Computed values

1. (111) twin boundary in MnP-type NiSi with interstitial boron, 2.63 solute atoms per nm²: r2SCAN meta-GGA nearest-neighbour B–Ni spacing (minimum) 2.02 Å, nearest-neighbour B–Si spacing (minimum) 2.11 Å, QTAIM (Bader) atomic charge of the B solute -0.74 e, solute-induced expansion normal to the boundary (relative to the clean boundary) 0.12 Å
2. PtF6 + HCl → PtClF5 + HF protolysis transition state in the gas phase, triplet path, step 1 of 2: ωB97X-D3(BJ) interatomic distance R(Pt-F) for the bond cleaved during the reaction 1.87 Å, Mayer bond order for the platinum–fluorine bond that undergoes cleavage in the reaction 0.80, interatomic distance R(H-Cl) for the bond cleaved during the reaction 1.29 Å, Mayer bond order for the hydrogen–chlorine bond that undergoes cleavage in the reaction 0.95, d(Pt–Cl) for the bond formed by the reaction 3.68 Å, Mayer bond order (MBO) of the Pt–Cl bond created during the reaction 0.16
3. monoclinic HfO2 (space group P21/c), Va(O)-Si(Hf) associate, on the O site with 3 Hf neighbours at a mean 2.08 Å, net spin 0 μB at charge 0 and 1 μB at charge -1: HSE06 hybrid DFT (remark: one vibration describes it poorly; the host also self-traps holes; such values missed their lab check) full width at half maximum of the emission band at 0 K for hole capture at charge -1 0.38 eV
4. gas-phase dissociation InMe2(iPr-amd) → InMe(iPr-amd) + CH3, iPr-amd: N,N'-diisopropylacetamidinato: PBE0-D3(BJ)//ωB97X-D3(BJ) (remark: not checked against measurements) BDE at 0 K 2.71 eV